According to r²SCAN, Ga6AgSr (space group P4/mmm) has a density of 6.29 g/cm³, an energy above competing phases of 9 meV/atom, a cohesive energy of 3.00 eV/atom and a states at Fermi level of 0.26 per eV per atom.
At the r2SCAN+U level, CaFeMoSb2P6O24 (space group R3) shows a density of 3.68 g/cm³.
At the r²SCAN level, Mg9W12O2H2S24Br16 (space group P3) shows a density of 5.11 g/cm³, an energy above competing phases of 15 meV/atom and a cohesive energy of 4.55 eV/atom.
According to rev-vdW-DF2, Cu2LiP (space group P63/mmc) has a density of 5.32 g/cm³, an energy above competing phases of 119 meV/atom and a states at Fermi level of 0.04 per eV per atom.
At the r²SCAN level, Y4Sb3O (space group C2/m) shows a density of 5.87 g/cm³, an energy above competing phases of 307 meV/atom, a cohesive energy of 4.93 eV/atom and a states at Fermi level of 0.27 per eV per atom.
At the r2SCAN+rVV10 level, fcc sodium shows a density of 1.02 g/cm³, a cohesive energy of 1.13 eV/atom and a states at Fermi level of 0.446 per eV per atom. Experiment gives Na (bcc, Im-3m) a cohesive energy of 1.11 eV per atom. Experiment gives Na (β, bcc, Im-3m) a density of 0.97 g/cm³ (293 K).
According to r²SCAN, AuMoB2 (space group P3m1) has a density of 11.49 g/cm³, an energy above competing phases of 216 meV/atom, a cohesive energy of 5.48 eV/atom and a states at Fermi level of 0.41 per eV per atom.
At the r²SCAN level, Pt3W (space group Cm) shows a density of 20.98 g/cm³, an energy above competing phases of 18 meV/atom and a states at Fermi level of 0.54 per eV per atom.
According to r²SCAN, V5B6 (space group I41/amd) has a density of 5.60 g/cm³, an energy above competing phases of 4 meV/atom, a cohesive energy of 6.39 eV/atom and a states at Fermi level of 0.33 per eV per atom.
At the r²SCAN level, Zn2Ir2La (space group P4/mmm) shows a density of 11.49 g/cm³, an energy above competing phases of 40 meV/atom, a cohesive energy of 4.78 eV/atom and a states at Fermi level of 0.46 per eV per atom.
According to r²SCAN, WV (space group Fd-3m) has a density of 13.38 g/cm³, an energy above competing phases of 1 meV/atom, a cohesive energy of 6.40 eV/atom and a states at Fermi level of 0.96 per eV per atom.
At the r²SCAN level, HgPd8K3 (space group R-3m) shows a density of 8.08 g/cm³, a cohesive energy of 3.05 eV/atom and a states at Fermi level of 0.745 per eV per atom.
At the r²SCAN level, Pt2Ca9O9 (space group I4/mmm) shows a density of 5.25 g/cm³, an energy above competing phases of 118 meV/atom, a cohesive energy of 5.56 eV/atom and a states at Fermi level of 0.10 per eV per atom.
According to HSE06, ZnHfP2 (space group P3m1) has a density of 6.45 g/cm³ and an energy above competing phases of 130 meV/atom.
According to r²SCAN, RhPt2O6 (space group P42/mnm) has a density of 10.15 g/cm³, an energy above competing phases of 22 meV/atom, a cohesive energy of 4.47 eV/atom and a states at Fermi level of 0.40 per eV per atom.
At the r²SCAN level, CaIrO3 (space group P21/c) shows a density of 7.80 g/cm³, an energy above competing phases of 135 meV/atom, a cohesive energy of 5.31 eV/atom and a states at Fermi level of 0.26 per eV per atom.